Calculations on a single Rh adatom on Fe(100) with RPBE yield a nearest-neighbor Fe distance at the lowest-energy site of 2.48 Å, a vertical adatom height in the most favourable adsorption site, referenced to the clean surface's outermost atom of 1.46 Å, a Bader charge at the lowest-energy site of -0.62 e and an adatom spin moment magnitude (Hirshfeld) at the preferred adsorption site of 1.18 μ_B. With RPBE//r2SCAN+rVV10, we obtain for the etch step (*O)2SiF2 + HF(g) → (*O)SiF3 + *OH (HF breaking the Si-O back bond, with a neighbouring group of the surface as the proton's relay; once the site has reacted with 1 HF) on amorphous SiO2 with 1.4 free OH per nm² (at the Si that starts bonded to F at 1.58, F at 1.58, O at 1.59 and O at 1.60 Å, whose 1.60 Å bond breaks, 1.45 nm² cell) (remark: not checked against measurements; one patch of a glass that a learned potential made; one site of one small amorphous model; other bonds change too; the surface is metastable, as it has a lower form) an energy of the product state with respect to the non-interacting reactants of 0.21 eV. Calculations on a T-phase (P4mm) PbTiO3 (001) layer between two grounded Pt (001) contacts (17 cation planes thick, ending in TiO2, fcc Pt strained to fit the film, abrupt single-domain model, with Al in place of all the outermost cations at its top interface, polarized toward the top interface, reached by spontaneous reversal from the opposite polarity) with RPBE on r2SCAN+rVV10 geometries (remark: not checked against measurements; carriers spilled into the film in r2SCAN+rVV10, so barriers and fields reflect a pinned band edge, not the interface) yield a shift of the top interface's electron barrier from the stoichiometric interface's (with the stoichiometric capacitor polarized the opposite way) of -0.81 eV. With r2SCAN ΔSCF on HSE06 geometries, we obtain for a Si atom (bonded to 4 N at 1.70 to 1.75 Å; 2.8 Å from the defect's centre; 6.2 Å into the amorphous Si3N4 from the other interface) at interstitial Si (charge +2; 6.8 Å into the amorphous Si3N4 from the interface) in a stack of SiO2 with an underlying Si3N4 layer (remark: atoms' shifts narrowly missed their lab check; one small model of the interface; includes a wider rearrangement of the stack; a bond of the stack has broken; the frozen core made Si's shifts 12% too large in test molecules; not converged with the cell's size) an E_B(Si 2p, with defect) − E_B(Si 2p, same atom without defect) of 0.29 eV. Calculations on gaseous Mn2(C7H12N3)2(C5H5)2 (C7H12N3 has SMILES C1CN=C2[N-]CCCN2C1) (from the P-1 polymorph, 1 formula unit per primitive cell) with r2SCAN on an unrelaxed geometry taken from a crystal (remark: the crystal's bond lengths may be wrong, to judge by measurements) yield an energy of the S = 5 state relative to the broken-symmetry S = 0 state of 7.0 kJ/mol, an energy of the S = 4 state relative to the broken-symmetry S = 0 state of 153 kJ/mol, an energy of the S = 3 state relative to the broken-symmetry S = 0 state of 183 kJ/mol, an energy of the S = 2 state relative to the broken-symmetry S = 0 state of 329 kJ/mol, an energy of the S = 1 state relative to the broken-symmetry S = 0 state of 364 kJ/mol and an energy of the S = 0 state relative to the broken-symmetry S = 0 state of 572 kJ/mol. Calculations on polar orthorhombic (Pca21) Hf0.75Zr0.25O2 with Ga on 12.5% of the cation sites and compensating vacancies on 3.12% of the O sites (stress-free, one quasi-random Hf21Zr7Ga4O62 cell, uniform polarization reversal with oxygen crossing the cation planes, through Pbcm) with HSE06 on r2SCAN+rVV10 geometries (remark: not checked against measurements; includes an atom's hop to another site) yield an energy barrier to polarisation reversal, ΔE_b of 177.8 meV per formula unit. With transition-state theory on PBEsol with r2SCAN+rVV10's prefactor, we obtain for a single tungsten adatom on Mo(110) whose surface layer is a quarter Pt (remark: not checked against measurements; the added element's arrangement is assumed; the prefactor is assumed, and may be tenfold off) a Γ_ex per path for adatom exchange with a surface atom at 25 °C of 2e-07 s⁻¹, a Γ_ex per path for adatom exchange with a surface atom at 100 °C of 0.0013 s⁻¹, a Γ_ex per path for adatom exchange with a surface atom at 250 °C of 30 s⁻¹ and a Γ_ex per path for adatom exchange with a surface atom at 400 °C of 7900 s⁻¹. Calculations on a Zn atom (bonded to 3 O; to 4 O without the defect; 2.27 Å from the defect) at an O vacancy (charge 0; the missing O was bonded to 1 In and 3 Zn; nearest metals Zn at 1.9 Å, In at 2.2 Å, Zn at 2.3 Å, Zn at 2.3 Å and In at 3.3 Å) in a-InZnO (In:Zn = 2:1) with LAK on r2SCAN geometries (remark: such values missed their lab check; a learned potential made the glass; includes a lasting rearrangement of the glass) yield a zinc-67 quadrupolar coupling C_Q of -7.3 MHz. Calculations on Ag incorporated on the Zr sublattice in baddeleyite (ZrO2) (total magnetic moment 0 μB for q = -1 and 1 μB for q = -2) with HISS (remark: such values missed their lab check) yield a relaxation energy in charge state -1, from the equilibrium geometry of charge state -2 of 1.33 eV, a Huang–Rhys factor S for relaxation in charge state -1 from the geometry of charge state -2 of 36, an effective phonon energy ħΩ in charge state -1, along the -1/-2 configuration coordinate of 32 meV, a relaxation energy in charge state -2, from the equilibrium geometry of charge state -1 of 1.39 eV, a Huang–Rhys factor S for relaxation in charge state -2 from the geometry of charge state -1 of 42 and an effective phonon energy ħΩ in charge state -2, along the -1/-2 configuration coordinate of 29 meV. With HSE06 ΔSCF on r2SCAN+rVV10 geometries, we obtain for a Si atom (in C6H15O3Si; bonded to 3 O, and to F of the surface) of reacted Si(OEt)4 (split into C6H15FO3Si (with F from the slab, with no bond to the surface) and C2H5O (on Si)) on silicon (100) surface in the 2×1 reconstruction with one fluorine atom bonded to each dimer atom (adsorbed at an areal density of 0.85/nm²) (remark: its lab check passed, but had no case like this; other products may be lower) a Si 2p3/2 binding energy (referenced to the vacuum level of the adsorbate-free surface, calibrated to one measured line) of 108.18 eV and a Si 2p3/2 chemical shift referenced to the substrate's own Si 2p3/2 line of 2.46 eV. With r2SCAN, we obtain for an In atom (bonded to 4 O; 2.94 Å from the defect) at interstitial H (charge +1; as a hydroxyl; nearest metals In at 2.4 Å, In at 2.7 Å, In at 2.8 Å, In at 2.9 Å and In at 3.7 Å) in a-In2O3 (remark: such values missed their lab check, which had only other elements; a learned potential made the glass) a ¹¹⁵In NQCC (C_Q) of 224 MHz and an asymmetry parameter η of the electric field gradient tensor of 0.16. Calculations on ZB Zn0.67Mg0.33O containing indium dopants on 8.33% of cation sites and compensating cation vacancies at a site fraction of 4.17% (zero external stress, random alloy modelled by one Zn26Mg16In4O48 SQS) with r2SCAN (remark: not checked against measurements) yield a ΔE relative to wurtzite of 47.9 meV per formula unit. With r2SCAN, we obtain for an In atom (bonded to 4 O; to 5 O without the defect; 2.32 Å from the defect) at an O vacancy (charge 0; the missing O was bonded to 4 In; nearest metals In at 1.8 Å, In at 1.9 Å, In at 2.3 Å, In at 2.8 Å and Zn at 3.8 Å) in amorphous 3:1:1 indium-gallium-zinc oxide (remark: not checked against measurements; a learned potential made the glass; the structure isn't a minimum in HSE06; includes a lasting rearrangement of the glass; with the core hole its sign may differ) an In 1s binding energy shift in the initial-state approximation, relative to the In mean in the pristine film of 0.24 eV and a change in the atom's initial-state In 1s binding energy on introducing the defect of -0.07 eV. Calculations on InMe3 adsorbed on Ge(110), with one H on each top Ge atom (adsorbed without dissociation, 0.74/nm²) with rev-vdW-DF2//r2SCAN+rVV10 (remark: not checked against measurements) yield an energy of adsorption, negative when adsorption is favorable of -0.44 eV. Calculations on a single Sn adatom on bare InAs(110) with r2SCAN+rVV10 yield a shortest distance to an As atom at the transition state of the lowest-barrier hop of 2.77 Å, a saddle-point height over the outermost atom of the clean surface, lowest-energy hopping path of 1.48 Å, a Bader charge in the transition state (TS) of the easiest hop of 0.33 e and a magnitude of the adatom's Hirshfeld magnetic moment (spin only) at the easiest hop's transition state of 0.05 μ_B. With RPBE ΔSCF on r2SCAN+rVV10 geometries, we obtain for a surface Au atom (bonded to H and 9 Au; 0.1 Å above the adsorbate-free surface's top heavy atom; one of 3 alike) beside the adsorbed product of the step SiH4 → SiH3* + H* on clean Au(111) (adsorbed at an areal density of 0.86/nm²) (remark: its lab check passed, but had no case like this; the real surface's full reconstruction is left out; the product may have lower forms) an Au 4f7/2 binding energy (referenced to the Fermi level, calibrated to one measured line) of 83.76 eV and an Au 4f7/2 chemical shift referenced to the substrate's own Au 4f7/2 line of -0.18 eV. Calculations on Pbcn-phase Hf0.5Zr0.5O2 (film constrained in plane to the (101) net of the polar phase, biaxially strained by +3%, own lowest-energy orientation, alloy modeled by one Hf16Zr16O64 SQS) with PBEsol (remark: not checked against measurements) yield a min(a_pc, b_pc, c_pc) of 4.953 Å, an intermediate axis length of the pseudocubic unit cell of 5.185 Å and a maximum pseudocubic lattice parameter of 5.671 Å. Calculations on an O atom (bonded to 3 In; 3.79 Å from the defect) at an O vacancy with one H 3.7 Å away (charge -1; as H on metal; the missing O was bonded to 3 In; the metals nearest to the vacant site are In at 1.9 Å, In at 2.0 Å, In at 2.4 Å, In at 2.7 Å and Zn at 4.0 Å) in a-InZnO (In:Zn = 5:1) with LAK on r2SCAN geometries (remark: such values missed their lab check; a learned potential made the glass; the structure isn't a minimum in HSE06; it may ionize in a larger cell; metals trap two of the electrons, and in HSE06 such forms are almost never as stable as charge +1) yield a ¹⁷O quadrupolar coupling constant C_Q of 7.01 MHz. Calculations on an O atom (bonded to 1 In and 3 Zn; 3.58 Å from the defect) at an O vacancy (charge 0; the missing O was bonded to 2 In and 2 Zn; nearest metals In at 1.7 Å, Zn at 2.1 Å, Zn at 2.4 Å, In at 2.6 Å and Zn at 3.2 Å) in amorphous In-Zn oxide (In:Zn = 1:2) with r2SCAN (remark: such values missed their lab check; a learned potential made the glass; it may ionize in a larger cell) yield a ¹⁷O quadrupolar coupling constant C_Q of -2.10 MHz and an asymmetry parameter η of the electric field gradient tensor of 0.60. With rev-vdW-DF2, we obtain for Al(CH3CH(CH2)CH3)3 adsorbed on Al/Sc-terminated Al3Sc(111) precovered with 2.0 acac per nm² (2.03 nm² cell, acac: acetylacetonate) (remark: this method missed its lab check on clean surfaces) an E_ad (negative = bound) of -0.95 eV. Calculations on an O atom (bonded to 1 Ga and 3 Zn; 3.46 Å from the defect) at an O vacancy with one H 4.2 Å away (charge -1; as H on metal; the missing O was bonded to 4 Zn; the metals nearest to the vacant site are Zn at 1.5 Å, Zn at 1.7 Å, In at 2.1 Å, Zn at 2.7 Å and Zn at 3.3 Å) in amorphous 1:1:4 indium-gallium-zinc oxide with HSE06 on r2SCAN geometries (remark: such values missed their lab check; a learned potential made the glass; it may ionize in a larger cell; metals trap two of the electrons, and in HSE06 such forms are almost never as stable as charge +1) yield a ¹⁷O quadrupolar coupling constant C_Q of 2.22 MHz. Calculations on a struck In lattice atom in InGaAs2 (CuAu-ordered zinc blende, PKA bonded to 4 As, 144-atom supercell, 0 K, recoil ≈3° off [001], 50° from the nearest bond direction, impact parameter 2.0 Å to the As atom 1.7 Å ahead, single trajectory at E_PKA = 18.8 eV) with r2SCAN molecular dynamics yield a time to peak potential energy of 194.4 fs, a distance between the recoiling atom and its original site at the time of maximum PE of 4.07 Å, a minimum As–As distance reached in the cell of 2.19 Å, a minimum As–Ga pair separation r_min attained in the simulation box of 2.18 Å, a minimum As–In pair separation r_min attained in the simulation box of 2.14 Å and a minimum Ga–Ga distance reached in the cell of 3.45 Å. Calculations on an O atom (neighbours Ga at 1.86 Å (which has 5 O), Ga at 1.86 Å (3 O), Ga at 2.16 Å (5 O); 3.13 Å from the defect) at an O vacancy (charge 0; the missing O was bonded to 1 In and 2 Ga; nearest metals Ga at 1.4 Å, Ga at 1.5 Å, In at 2.3 Å, In at 3.3 Å and In at 3.7 Å) in amorphous InGaZnO4 (cooled at 270 K/ps) with r2SCAN with a full core hole (remark: such values missed their lab check; a learned potential made the glass; includes a lasting rearrangement of the glass) yield an oxygen K-edge absorption threshold shift ΔE relative to the same atom in the absence of the defect of 0.01 eV and a shift of the intensity-weighted mean energy of the O K-edge absorption vs. the same atom with the defect absent of 0.06 eV. With HSE06-D3(BJ)//r2SCAN+rVV10, we obtain for the etch step *GaF3 + *O + HF(g) + H2O(g) → *GaF3-F + *O-H + H2O(g) (HF splitting its H-F bond over GaF3 and O, with H2O as the proton's relay) on fluorinated β-Ga2O3(010) with 2.9 terminal and 8.7 bridging F per nm² (computational cell spanning 1.37 nm² in the surface plane) (remark: not checked against measurements; the product is barely a minimum; the surface is metastable, as it has a lower form) a reaction energy from separated reactants to adsorbed products of -1.60 eV and a desorption energy of the gas-phase product of 0.80 eV. With HSE06, we obtain for Os on Al's site in wurtzite AlN (P63mc) (charge 0, spin 1/2, about Cs symmetry, nucleus: Os with 4 N at 2.00 to 2.14 Å, part of the defect and with the most spin) (remark: transition-metal guests' couplings missed their lab check; the orbital term is left out, and may be large; the isotropic part lacks core polarization; in a test radical the isotropic part was over 25% off the all-electron value) a dipolar hyperfine coupling constant T of ¹⁸⁹Os (A_∥ = A_iso + 2T) of 82.7 MHz. With HSE06 on r2SCAN geometries, we obtain for a Zn atom (neighbours O at 1.94, 1.97, 1.98 and 2.00 Å; nearest metal Ga at 3.00 Å; 2.6 Å from the defect) at interstitial H (charge +1; as a hydroxyl; nearest metals Ga at 2.5 Å, Ga at 2.5 Å, Zn at 2.6 Å, In at 2.7 Å and In at 2.7 Å) in amorphous In-Ga-Zn oxide (In:Ga:Zn = 2:1:2) (remark: such values missed their lab check; a learned potential made the glass; includes a lasting rearrangement of the glass) a zinc-67 quadrupolar coupling C_Q of 23.9 MHz and an asymmetry parameter η of the electric field gradient tensor of 0.22. With r2SCAN-D4//ωB97X-D3(BJ), we obtain for the pre-reaction complex of the gas-phase protolysis RhCl3 + (CH3)3CNH2 → Rh((CH3)3CNH)Cl2 + HCl (singlet state) (remark: not checked against measurements; a ground state's spin is unsure) a H − H(separated reactants) at 298 K of -177.1 kJ mol⁻¹. With r2SCAN, we obtain for the 102 O atoms in amorphous 2:3:1 indium-gallium-zinc oxide (no defects, quench #6) (remark: such values missed their lab check; a learned potential made the glass) a mean absolute C_Q(¹⁷O) (all sites) of 4.10 MHz, an average absolute nuclear quadrupole coupling constant (C_Q) of ¹⁷O for the 68 sites with 3-fold metal coordination of 4.87 MHz and an average absolute nuclear quadrupole coupling constant (C_Q) of ¹⁷O for the 33 sites with 4-fold metal coordination of 2.44 MHz. With HSE06 on r2SCAN geometries, we obtain for an O atom (bonded to 4 In; 3.14 Å from the defect) at interstitial H (charge -1; as H on metal; nearest metals In at 1.8 Å, In at 2.1 Å, In at 2.3 Å, In at 2.8 Å and In at 3.5 Å) in amorphous In-Ga oxide (In:Ga = 3:1) (remark: such values missed their lab check; a learned potential made the glass; usually not the lowest form at this charge) a ¹⁷O quadrupolar coupling constant C_Q of 3.37 MHz. Calculations on a Si dangling bond (backed by three Si) with added Cl near the interface of SiO2 on Si0.75Ge0.25(001) strained to Si (in the Si0.75Ge0.25, 0.8 Å away from interface 2) with HISS (remark: one site in one model; the site was built around H, so may be tight; a lower structure may be missing; not checked against measurements) yield a dissociation energy for release of a free Cl atom, defect charge q = 0 in both initial and final states of 3.35 eV, an energy released on binding a free Cl atom when E_F lies at the top of the Si0.75Ge0.25 valence band of 3.35 eV, a Cl binding energy E_b (free-atom reference, positive if bound, E_F at Si0.75Ge0.25 midgap) of 3.35 eV and a binding energy relative to an isolated Cl atom with the Fermi level at the conduction band minimum of Si0.75Ge0.25 (positive = bound) of 3.17 eV. Calculations on the reaction Si-O + H2S → Si-SH + H-O of one molecule with one Si-O bond in HfSiO4 (amorphous) (at a 1.66 Å scissile bond chosen as representative, where the attacked silicon has 4 O ligands and the leaving oxygen binds 1 Si and 2 Hf at 100° and 101° to the bond) with PBE0-D3(BJ) on r2SCAN+rVV10 geometries (remark: a learned potential made the glass) yield a calculated Γ-point band gap of the cell before the molecule is introduced of 6.57 eV, a calculated Γ–Γ gap of the periodic cell at the reactant-complex geometry of 4.55 eV and a calculated Γ–Γ gap of the periodic cell in the product configuration of 5.30 eV. Calculations on magnesium on the gallium site with added hydrogen near the interface of a-SiO2 on a-InGaZnO4 (d_int = 2.7 Å (in a-InGaZnO4, from interface #1)) with HSE06 (remark: one site in one model; this method missed its lab check) yield an isotropic O-17 hyperfine coupling constant of the atom with the largest spin density, charge state +1 of -53.8 MHz.